| Formula | System | Functional | Remark | Infrared intensity (per cell, field normal to the surface) [km/mol] |
|---|---|---|---|---|
| SiO2(101) (α-cristobalite, 4.9 single silanols/nm²) | band of the symmetric Si-C stretch of CH3 bonded to Si (mixed with the motion of the slab's own bonds; symmetric Si-O stretch of O bonded to two Si; one mode per cell) at the reacting site after the step O-H* + SiMe3(OEt) → O-SiMe2(OEt)* + CH4, lateral cell size 1.6 nm² | GGA-PBEsol | not checked against measurements; the product may have lower forms; less sure, as it couples to atoms that were held | 6.8 |